We ran binary-encounter-Bethe (BEB) theory on G0W0 levels//ωB97X-D3(BJ) on gaseous As(NH2) (name: amidoarsenic) (remark: not checked against measurements; a ground state's spin is unsure) and found that its total electron impact ionisation cross-section at 50 eV is 7.10 Å², its total electron impact ionisation cross-section at 70 eV is 7.17 Å², its total electron impact ionisation cross-section at 100 eV is 6.72 Å², its total electron impact ionisation cross-section at 200 eV is 5.07 Å², its total electron impact ionisation cross-section at 500 eV is 2.86 Å² and its total electron impact ionisation cross-section at 1000 eV is 1.71 Å².
When gaseous Hf(EtCp)(NMe2)2 (name: bis(dimethylamido)(ethylcyclopentadienyl)hafnium) is calculated with binary-encounter-Bethe (BEB) theory on G0W0 levels//ωB97X-D3(BJ) (remark: not checked against measurements), the total electron impact ionisation cross-section at 50 eV is 40.3 Å², the total electron impact ionisation cross-section at 70 eV is 42.0 Å², the total electron impact ionisation cross-section at 100 eV is 40.3 Å², the total electron impact ionisation cross-section at 200 eV is 31.5 Å², the total electron impact ionisation cross-section at 500 eV is 18.3 Å² and the total electron impact ionisation cross-section at 1000 eV is 11.0 Å².
When gaseous Co(C2Me2)(CO)2(NO) (name: (2-butyne)dicarbonyl(nitrosyl)cobalt) is calculated with binary-encounter-Bethe (BEB) theory on Hartree-Fock orbitals with an ωB97M-V threshold (remark: not checked against measurements; its ionization threshold is unsure; spin-contaminated), the total electron impact ionisation cross-section at 50 eV is 16.7 Å², the total electron impact ionisation cross-section at 70 eV is 18.8 Å², the total electron impact ionisation cross-section at 100 eV is 19.4 Å², the total electron impact ionisation cross-section at 200 eV is 16.9 Å², the total electron impact ionisation cross-section at 500 eV is 10.8 Å² and the total electron impact ionisation cross-section at 1000 eV is 6.75 Å².
When gaseous W(NH2)2 (name: diamidotungsten) is calculated with binary-encounter-Bethe (BEB) theory on G0W0 levels//ωB97X-D3(BJ) (remark: not checked against measurements; a ground state's spin is unsure), the total electron impact ionisation cross-section at 50 eV is 12.7 Å², the total electron impact ionisation cross-section at 70 eV is 13.1 Å², the total electron impact ionisation cross-section at 100 eV is 12.5 Å², the total electron impact ionisation cross-section at 200 eV is 9.74 Å², the total electron impact ionisation cross-section at 500 eV is 5.67 Å² and the total electron impact ionisation cross-section at 1000 eV is 3.42 Å².
When gaseous W(CO)4(CNMe) (name: tetracarbonyl(methyl isocyanide)tungsten) is calculated with binary-encounter-Bethe (BEB) theory on G0W0 levels//ωB97X-D3(BJ) (remark: not checked against measurements), the total electron impact ionisation cross-section at 50 eV is 24.4 Å², the total electron impact ionisation cross-section at 70 eV is 26.1 Å², the total electron impact ionisation cross-section at 100 eV is 25.8 Å², the total electron impact ionisation cross-section at 200 eV is 21.1 Å², the total electron impact ionisation cross-section at 500 eV is 12.8 Å² and the total electron impact ionisation cross-section at 1000 eV is 7.83 Å².
When gaseous Te(NEt2)(OH) (name: (diethylamido)(hydroxo)tellurium) is calculated with binary-encounter-Bethe (BEB) theory on G0W0 levels//ωB97X-D3(BJ) (remark: not checked against measurements), the total electron impact ionisation cross-section at 50 eV is 20.7 Å², the total electron impact ionisation cross-section at 70 eV is 21.7 Å², the total electron impact ionisation cross-section at 100 eV is 20.9 Å², the total electron impact ionisation cross-section at 200 eV is 16.3 Å², the total electron impact ionisation cross-section at 500 eV is 9.49 Å² and the total electron impact ionisation cross-section at 1000 eV is 5.73 Å².
When gaseous Cu(dmap) (name: (1-dimethylamino-2-propoxo)copper) is calculated with binary-encounter-Bethe (BEB) theory on G0W0 levels//ωB97X-D3(BJ) (remark: not checked against measurements), the total electron impact ionisation cross-section at 50 eV is 20.9 Å², the total electron impact ionisation cross-section at 70 eV is 22.7 Å², the total electron impact ionisation cross-section at 100 eV is 22.8 Å², the total electron impact ionisation cross-section at 200 eV is 19.3 Å², the total electron impact ionisation cross-section at 500 eV is 12.2 Å² and the total electron impact ionisation cross-section at 1000 eV is 7.68 Å².
We ran binary-encounter-Bethe (BEB) theory on Hartree-Fock orbitals with an ωB97M-V threshold on gaseous AlMe2(iPr-amd) (name: (N,N'-diisopropylacetamidinato)dimethylaluminium) (remark: not checked against measurements) and found that its total electron impact ionisation cross-section at 50 eV is 30.6 Å², its total electron impact ionisation cross-section at 70 eV is 32.6 Å², its total electron impact ionisation cross-section at 100 eV is 31.8 Å², its total electron impact ionisation cross-section at 200 eV is 25.2 Å², its total electron impact ionisation cross-section at 500 eV is 14.7 Å² and its total electron impact ionisation cross-section at 1000 eV is 8.90 Å².